Simulation summary

With r²SCAN, we obtain for CsPbBr3 (cesium lead bromide) (I4/mcm) ((110) plane strained biaxially by -0.8%) a strain energy Es of 0.824 meV per atom and an average in-plane stress (tensile positive) of -0.411 GPa.

Calculations on Al2PAs (Pmc2_1) (uniaxial strain ε = +1% along [100]) with PBEsol yield a strain energy Es of 0.738 meV per atom and a σ_uniaxial (tensile > 0) of 1.113 GPa.

With PBEsol+SOC, we obtain for WO3 (Pm-3m) (+3.6% biaxial strain in the (111) plane) a strain energy Es of 32.78 meV per atom and an average in-plane stress (tensile positive) of 10.57 GPa.

Calculations on Sn2CdPbSe4 (Pmmm) (strained +2.25% in shear between [100] and [010]) with r²SCAN yield a strain energy Es of 0.608 meV per atom and a shear component of the stress tensor of 0.342 GPa.

Calculations on NaCdPO4 (I-4) (+3% biaxial strain in the (100) plane, other dimensions held) with LDA yield a strain energy Es of 10.26 meV per atom and an average in-plane stress (tensile positive) of 3.492 GPa.

With CHGNet 0.3.0 (machine-learned potential), we obtain for AlBAs2 (R3m) (uniaxial strain ε = -3% along [1-100]) (remark: doubtful: it relaxed to a cell whose proportions differ from the given one's by over 8%) a strain energy Es of 3.314 meV per atom and a σ_uniaxial (tensile > 0) of -1.744 GPa.

Calculations on AlN (Fm-3m) (+3.6% shear strain between [110] and [001]) with LDA yield a strain energy Es of 10.56 meV per atom and a shear component of the stress tensor of 11.59 GPa.

With PET-OMat-S (machine-learned potential), we obtain for BeLiAs (P4/nmm) ((100) plane strained biaxially by -3%) a strain energy Es of 11.82 meV per atom and an average in-plane stress (tensile positive) of -4.558 GPa.

With HISS, we obtain for Sn2Pb3Se4Te (R3m) (strained +2.25% in shear between [0001] and [1-100]) (remark: doubtful: the cells may differ in a second way, such as a distortion that only some of them made, so their differences needn't come from the stated change) a strain energy Es of -0.324 meV per atom and a shear component of the stress tensor of 0.524 GPa.

Calculations on Si2CGe (P-4m2) (uniaxially strained by -1.5% along [100], zero transverse strain) with GFN1-xTB (tight binding) yield a strain energy Es of 2.967 meV per atom and a σ_uniaxial (tensile > 0) of -3.853 GPa.

Calculations on cotunnite HfO2 (Pnma) (-1.2% biaxial strain in the (001) plane) with r²SCAN yield a strain energy Es of 4.187 meV per atom and an average in-plane stress (tensile positive) of -5.760 GPa.

With PET-OMAD-S+D3(BJ) (machine-learned potential), we obtain for BSeCl (Amm2) (uniaxial strain ε = -1% along [010]) (remark: doubtful: it relaxed to a cell whose proportions differ from the given one's by over 8%) a strain energy Es of 0.197 meV per atom and a σ_uniaxial (tensile > 0) of -0.239 GPa.

Calculations on Ga2Ag2S3Te (C2) ((001) plane strained biaxially by +1.5%) with r²SCAN yield a strain energy Es of 2.241 meV per atom and an average in-plane stress (tensile positive) of 1.022 GPa.

Calculations on KLaS2 (potassium lanthanum sulfide) (R-3m) (uniaxially strained by +3% along [1-100], zero transverse strain) with PET-OMat-S (machine-learned potential) yield a strain energy Es of 6.124 meV per atom and a σ_uniaxial (tensile > 0) of 2.189 GPa.

With BEEF-vdW, we obtain for AuGeTe4 (C2/m) (+2.4% biaxial strain in the (010) plane) (remark: doubtful) a strain energy Es of 3.753 meV per atom.

With PBEsol, we obtain for CdBe4Te5 (I-4m2) (uniaxial strain ε = +0.8% along [001]) a strain energy Es of 0.315 meV per atom and a σ_uniaxial (tensile > 0) of 0.526 GPa.

With BEEF-vdW, we obtain for Cs2AuCl (Cmcm) (-1.2% biaxial strain in the (001) plane) (remark: doubtful: it relaxed to a cell whose proportions differ from the given one's by over 8%) a strain energy Es of 0.819 meV per atom and an average in-plane stress (tensile positive) of -0.187 GPa.

With PET-OMat-S (machine-learned potential), we obtain for SnGe2Si5 (Pmm2) (-3.6% biaxial strain in the (100) plane, other dimensions held) a strain energy Es of 35.06 meV per atom and an average in-plane stress (tensile positive) of -7.271 GPa.

With r²SCAN, we obtain for In2Ga4AlP7 (Imm2) (+2% uniaxial strain along [100]) a strain energy Es of 3.331 meV per atom and a σ_uniaxial (tensile > 0) of 2.427 GPa.

With PBEsol, we obtain for La4O4TeS (Cmmm) ((100) plane strained biaxially by +1.6%) a strain energy Es of 4.669 meV per atom and an average in-plane stress (tensile positive) of 2.231 GPa.

Calculations on orthorhombic silver aluminate (uniaxial strain ε = +3% along [001]) with r²SCAN yield a strain energy Es of 4.353 meV per atom and a σ_uniaxial (tensile > 0) of 3.883 GPa.

Calculations on In4P3Sb (Amm2) ((100) plane strained biaxially by +0.75%) with PBEsol yield a strain energy Es of 1.095 meV per atom and an average in-plane stress (tensile positive) of 0.845 GPa.

With r2SCAN+D3(BJ)-ATM, we obtain for In4AuCuSc6 (I4/mmm) ((001) plane strained biaxially by -3%) (remark: doubtful) a strain energy Es of 8.444 meV per atom.

Calculations on MgHgZnCdTe4 (Cm) (-3% biaxial strain in the (010) plane) with SevenNet-l3i5 (machine-learned potential) yield a strain energy Es of 9.516 meV per atom and an average in-plane stress (tensile positive) of -1.413 GPa.

Calculations on PbSe2 (lead diselenide) (I4/mcm) (uniaxial strain ε = -1.5% along [100]) with PBEsol yield a strain energy Es of 0.655 meV per atom and a σ_uniaxial (tensile > 0) of -0.525 GPa.

With r2SCAN+D3(BJ), we obtain for Al2GaP2As (I-4m2) (+4.5% biaxial strain in (001), no Poisson relaxation) a strain energy Es of 47.91 meV per atom and an average in-plane stress (tensile positive) of 7.380 GPa.

Calculations on zinc-blende gallium arsenide (strained +4.5% in shear between [001] and [110]) with r²SCAN yield a strain energy Es of 8.673 meV per atom and a shear component of the stress tensor of 2.712 GPa.

With PBEsol, we obtain for AlGaIn2P4 (Cm) ((100) plane strained biaxially by -2.4%) a strain energy Es of 13.38 meV per atom and an average in-plane stress (tensile positive) of -4.042 GPa.

Calculations on AlInN2 (R3m) ((10-10) plane strained biaxially by +1.6%) with PET-OMat-S (machine-learned potential) yield a strain energy Es of 6.324 meV per atom and an average in-plane stress (tensile positive) of 4.713 GPa.

Calculations on BeCu2SnTe4 (I-4) (-1.6% uniaxial strain along [100]) with MACE-MPA-0 (machine-learned potential) yield a strain energy Es of 0.831 meV per atom and a σ_uniaxial (tensile > 0) of -0.597 GPa.

Calculations on Zn2Mg3Te5 (I-4m2) (uniaxial strain ε = +1.5% along [001]) with LDA yield a strain energy Es of 0.712 meV per atom and a σ_uniaxial (tensile > 0) of 0.507 GPa.

Calculations on IrNaCs2Cl6 (Fm-3m) (uniaxially strained by +1.6% along [110], zero transverse strain) with PBEsol yield a strain energy Es of 0.804 meV per atom and a σ_uniaxial (tensile > 0) of 0.588 GPa.